HSE12s predicts that the (010) SnPb4Se2Te3 surface (Imm2) (12.6 Å film) has an electron affinity of 3.29 eV.
LDA predicts that a sheet of In2SeS has an ionization potential of 6.31 eV.
PET-OMAD-S (machine-learned potential) gives neutral V_Mg in Al8MgSr3 (R3m) (48-atom cell, from the pure elements) a formation energy of 0.98 eV.
PBEsol predicts that Zr_W in Rh3W (P6_3/mmc) (1 in 6) has a substitution energy of -1.71 eV.
optB88-vdW gives InSc2YN (P4/mmm) a density of states within about 0.4 eV of the Fermi level of 0.491 states/eV per atom.
PBE0 gives Co_Mg in calcium titanate-type Al2MgO4 (1 in 6) a calculated widest gap near the Fermi level of 5.872 eV, a calculated gap between filled and empty levels of 5.872 eV, a net spin moment of the cell of 3 μB and a largest spin moment on one atom of 2.685 μB.
r2SCAN gives BiAgSF2 (Cmcm) a volume of 19.7 Å³ per atom.
rVV10 predicts that SnGeSTe (Pm) (remark: without LO-TO splitting) has a highest zone-center phonon frequency of 269 cm⁻¹.
HSE06 gives neutral Ga_Sn in SnGaCuSe4 (I-4) (35-atom cell) a calculated widest gap near the Fermi level of 1.476 eV and a calculated gap between filled and empty levels of 0.000 eV. Experimentally, undoped SnGaCuSe4 (tetragonal) has a band gap of 1.42 eV.
r2SCAN gives the (11-20) U2AsN2 surface (P-3m1) (3.8 Å film) a density of states within about 0.2 eV of the Fermi level of 0.932 states/eV per atom, a spin polarisation near the Fermi level of 100 % and a largest spin moment on one atom of 1.266 μB.
PBEsol predicts that neutral V_Co in AlCoIrTi (P4mm) (32-atom cell, from the pure elements) has a formation energy of 1.29 eV.
PET-MAD-S 1.6 (machine-learned potential) predicts that TaMgCaN3 (P2_1/m) has a formation energy of -1.38 eV per atom.
HSE06 gives the (010) Sn4AuNi surface (P2_1/c) (12.7 Å film) (remark: doubtful: it includes the strain energy of another functional's geometry) a surface energy of 0.52 J/m².
PBEsol gives the (11-20) BiLi2CsBr6 surface (R-3) (3.5 Å film) a surface energy of 0.21 J/m².
r2SCAN predicts that the (100) Hg2CdSeTe2 surface (Cmc2_1) (20.2 Å film) has a surface energy of 0.12 J/m².
BEEF-vdW predicts that the (100) CoGe surface (Pnma) (8.0 Å film) (remark: doubtful: it includes the strain energy of another functional's geometry) has a surface energy of 2.01 J/m².
rev-vdW-DF2 gives the (100) AlCuPd2 surface (I4/mmm) (12.0 Å film) (remark: doubtful) a density of states within about 0.2 eV of the Fermi level of 0.329 states/eV per atom.
SCAN+rVV10 predicts that the (101) surface of BaSc2As2 (I4/mmm) (8.3 Å film) has a density of states within about 0.2 eV of the Fermi level of 1.000 states/eV per atom.
r2SCAN+rVV10 predicts that RhMnCl6 (C2) has a net magnetic moment of 0.50 μB per atom.
PET-OMat-S (machine-learned potential) gives Al substituting for Fe (next to 4 Fe and 8 Mn) in Mn5Fe3 (Cmmm) (1 in 12) a substitution energy of -0.35 eV.
HSE06 predicts that InCuPd2Sc4 (R-3m) has a calculated band gap of 0.00 eV.
rev-vdW-DF2 predicts that GeSb2SeTe3 (Pm) has a volume of 29.9 Å³ per atom.
r2SCANh gives neutral V_Cd (site 1 of 4) in Zn2Cd4S5Te (Cm) (24-atom cell) (remark: doubtful) a net spin moment of the cell of 0.500 μB and a largest spin moment on one atom of 0.191 μB.
r2SCAN+rVV10 predicts that the (110) AgW6 surface (C2/m) (8.1 Å film) has a density of states within about 0.2 eV of the Fermi level of 0.779 states/eV per atom.
PBEsol+DMFT predicts that the (10-10) surface of Fe3In (P63/mmc) (9.3 Å film) has a largest lasting moment of a d shell in the paramagnet of 2.393 μB and a largest instantaneous moment of a d shell of 2.666 μB.
PBEsol+DMFT gives quaternary Heusler SnCoRhMn a largest lasting moment of a d shell in the paramagnet of 3.756 μB and a largest instantaneous moment of a d shell of 3.877 μB.
r2SCAN+rVV10 predicts that the (100) surface of BeCdSn2As4 (I-4) (8.7 Å film) has a calculated smallest direct gap of 0.833 eV.
PBEsol gives AuAg4CuSn4 (Pm) a lattice constant a of 5.921 Å, a lattice constant b of 4.622 Å, a lattice constant c of 7.598 Å and a β of the conventional cell of 96.38 °.
HSE06 predicts that the (110) MoTa surface (Pmmm) (11.7 Å film) (remark: doubtful: it includes the strain energy of another functional's geometry) has a surface energy of 3.24 J/m².
r2SCAN+D3(BJ)-ATM gives Ba_Cs (site 2 of 2) in Cs3As2Cl9 (P-3m1) (1 in 6) a net spin moment of the cell of 1 μB and a largest spin moment on one atom of 0.399 μB.
HSE03 predicts that neutral Ru_i in Pt2IrRuLa8 (P2/m) (24-atom cell) has a density of states within about 0.4 eV of the Fermi level of 0.751 states/eV per atom.
r2SCAN+D3(BJ)-ATM gives Cl substituting for O (1-fold site) in BaH5O3Br (P4/nmm) (1 in 12) a substitution energy of 3.44 eV.